First-principles data

- cubic Zr3Os4Ga8 (space group No. 225): r²SCAN density 11.06 g/cm³, energy above competing phases 86 meV/atom, cohesive energy 5.20 eV/atom, states at Fermi level 0.47 per eV per atom
- monoclinic SrCu2Cd2 (space group No. 12): r²SCAN density 6.66 g/cm³, energy above competing phases 84 meV/atom, cohesive energy 2.49 eV/atom, states at Fermi level 0.36 per eV per atom
- orthorhombic NbCrAl (space group No. 38): r²SCAN density 6.34 g/cm³, energy above competing phases 111 meV/atom, cohesive energy 4.66 eV/atom, states at Fermi level 0.53 per eV per atom
- orthorhombic MnCoP2 (space group No. 26): r²SCAN density 6.25 g/cm³, energy above competing phases 55 meV/atom, cohesive energy 4.21 eV/atom, states at Fermi level 0.41 per eV per atom
- orthorhombic Lu4CoGe8 (space group No. 25): r²SCAN density 9.00 g/cm³, energy above competing phases 21 meV/atom, cohesive energy 4.65 eV/atom, states at Fermi level 0.37 per eV per atom
- LaNi5P3 (space group Cmcm): r²SCAN density 7.25 g/cm³, energy above competing phases -66 meV/atom, cohesive energy 5.01 eV/atom, states at Fermi level 0.64 per eV per atom
- FeB-type TiB: r²SCAN density 4.60 g/cm³, energy above competing phases -19 meV/atom, cohesive energy 6.33 eV/atom, states at Fermi level 0.45 per eV per atom; vs measured: density = 4.5 g/cm³, cohesive energy = 279 kcal/mol (298 K)
- monoclinic FeO (space group No. 15): r2SCAN+U density 5.80 g/cm³, energy above competing phases 18 meV/atom; vs measured: FeO (cubic, Fm-3m): density = 5700 kg/m³ (298 K)
- hexagonal CaRh3B2 (space group No. 191): r²SCAN density 7.88 g/cm³, energy above competing phases -10 meV/atom, cohesive energy 5.82 eV/atom, states at Fermi level 0.18 per eV per atom
- monoclinic RhAs2 (space group No. 14): r²SCAN density 8.01 g/cm³, energy above competing phases -64 meV/atom, cohesive energy 4.29 eV/atom; vs measured: density = 8.15 g/cm³ (arsenopyrite, 298 K)
- Ba3Nb2O2(PO4)4 (space group P-1): r2SCAN+rVV10 density 4.18 g/cm³, energy above competing phases 5 meV/atom, cohesive energy 6.13 eV/atom
- rhombohedral Fe5Cr(PO4)6 (space group No. 146): r2SCAN+U density 3.52 g/cm³, energy above competing phases 38 meV/atom